## manganese substituting for copper at the coincidence interface between Al-terminated θ-CuAl2(001) and N-terminated WC-type TaN(0001), one solute atom per 1.08 nm², matched at 3:15 surface cells, rotated by 15°, TaN strained by 0.1% and -3.7%
DFT-r2SCAN results
remark: not checked against measurements; an idealized interface, with no sites tried inside the TaN; the fracture surfaces are metastable; the conductor would break within itself first
energy to move a solute from a substitutional site in bulk CuAl2 to the CuAl2 fracture surface (negative if bound): -0.62 eV